Calculated properties

HSE06-D3//r²SCAN+rVV10 predicts that HNCO adsorbed on α-cristobalite SiO2(101) with 4.9 single silanols per nm² (coverage 0.61 per nm², reacted: CH2NO2 (with OH from the surface, on Si)) (remark: the same calculation in r2SCAN+rVV10 missed its lab check; other products may be lower) has a reactive chemisorption energy, gas-phase reference (negative = exothermic) of -0.73 eV. HSE06-D3//r²SCAN+rVV10 predicts that N2O adsorbed on Si(111) with monolayer CH3 termination of the top Si atoms (coverage 0.87 per nm², reacted: CH3N2O (with CH3 from the surface, on Si)) (remark: not checked against measurements; other products may be lower) has a reactive chemisorption energy, gas-phase reference (negative = exothermic) of -0.37 eV. rev-vdW-DF2//r²SCAN+rVV10 gives acetic acid adsorbed on Si0.5Ge0.5(100)-(2×1), with one H on each dimer atom (coverage 0.82 per nm², reacted: C2H5O2 (with H from the surface, on Si)) (remark: not checked against measurements; one random arrangement of the alloy; other products may be lower) a reactive chemisorption energy, gas-phase reference (negative = exothermic) of -1.00 eV. rev-vdW-DF2//r²SCAN+rVV10 predicts that HCOOH-adsorbed hydroxylated bixbyite Y2O3 (111) surface, 3.1 bridging OH groups/nm² (coverage 0.52 per nm², reacted: split into CHO2 (on Y) and H (on O), 1 O-H bond opened) (remark: not checked against measurements; other products may be lower) has a reactive chemisorption energy, gas-phase reference (negative = exothermic) of -2.47 eV. rev-vdW-DF2//r²SCAN+rVV10 gives ClF3 on amorphous HfO2 with 6.7 OH/nm² (coverage 0.84 per nm², reacted: split into FCl (unbound) and 2 × F (on Hf), 2 Cl-F bonds opened) (remark: not checked against measurements; one small patch, and a learned potential made the glass; other products may be lower) a reactive chemisorption energy, gas-phase reference (negative = exothermic) of -2.80 eV. ωB97M-V//r²SCAN+rVV10 predicts that butanal adsorbed on β-Si3N4(0001) with 6.0 NH2 and 6.0 NH per nm² (coverage 0.67 per nm², reacted: C4H10NO (with NH2 from the surface, on Si)) (remark: not checked against measurements; other products may be lower) has a reactive chemisorption energy, gas-phase reference (negative = exothermic) of -1.15 eV. ωB97M-V//r²SCAN+rVV10 predicts that SiH3(NMe2) adsorbed on bare β-Ga2O3(010) (coverage 0.73 per nm², reacted: split into SiC2H8N (on Ga and O) and H (on Ga), 1 Si-H bond opened) (remark: not checked against measurements; the surface is metastable, as it has a lower form; other products may be lower) has a reactive chemisorption energy, gas-phase reference (negative = exothermic) of -3.91 eV. rev-vdW-DF2 gives SOCl2 on Ru(0001) bearing a (2×2) quarter layer of O at hcp sites (coverage 0.99 per nm², reacted: split into SO (on Ru) and 2 × Cl (on Ru), 2 S-Cl bonds opened) (remark: not checked against measurements; other products may be lower) a reactive chemisorption energy, gas-phase reference (negative = exothermic) of -4.97 eV. r²SCAN+rVV10 gives CF2 adsorbed on amorphous Al2O3 with 7.2 F per nm² (coverage 0.90 per nm², reacted: split into CF (on Al and O) and F (on Al), 1 C-F bond opened) (remark: not checked against measurements; one small patch, and a learned potential made the glass; the surface is metastable, as it has a lower form; other products may be lower) a reactive chemisorption energy, gas-phase reference (negative = exothermic) of -3.10 eV. RPBE-D3//r²SCAN+rVV10 gives acetylacetone (enol) adsorbed on bare wurtzite ZnO(10-10) (coverage 0.75 per nm², reacted: split into C5H7O2 (on Zn) and H (on O), 1 O-H bond opened) (remark: other products may be lower) a reactive chemisorption energy, gas-phase reference (negative = exothermic) of -2.19 eV. vdW-DF2 predicts that MoOCl4 on an otherwise clean W(110) surface (coverage 0.88 per nm², reacted: split into MoCl2 (on W), O (on W) and 2 × Cl (on W), 1 Mo-O and 2 Mo-Cl bonds opened) (remark: the same calculation in r2SCAN+rVV10 missed its lab check) has a reactive chemisorption energy, gas-phase reference (negative = exothermic) of -6.13 eV. HSE06-D3//r²SCAN+rVV10 predicts that SiMe3F adsorbed on bare anatase TiO2(101) (coverage 0.86 per nm², reacted: split into SiC3H9 (on O) and F (on Ti), 1 Si-F bond opened) (remark: not checked against measurements; other products may be lower) has a reactive chemisorption energy, gas-phase reference (negative = exothermic) of -1.32 eV. r²SCAN+rVV10 gives SiH3 adsorbed on bare Mo(110) (coverage 0.89 per nm², reacted: split into SiH (on Mo) and 2 × H (on Mo), 2 Si-H bonds opened) (remark: this method missed its lab check; other products may be lower) a reactive chemisorption energy, gas-phase reference (negative = exothermic) of -4.90 eV. vdW-DF2 gives CF2 adsorbed on bare Al(111) (coverage 0.91 per nm², reacted: split into CF (on Al) and F (on Al), 1 C-F bond opened) (remark: the same calculation in r2SCAN+rVV10 missed its lab check; the product may have another structure in this method; other products may be lower) a reactive chemisorption energy, gas-phase reference (negative = exothermic) of -3.97 eV.